| Compound | Space group | Functional | Result |
|---|---|---|---|
| ScGa$_{3}$O$_{6}$ | R$\bar{3}$ | HSE | calculated smallest direct band-gap energy E$_{g}$,dir 5.33 eV |
| Ga4SbP3 | Pmn21 | HSE | calculated smallest direct band-gap energy E$_{g}$,dir 1.62 eV; bandgap calculated with spin–orbit coupling (SOC) 1.55 eV |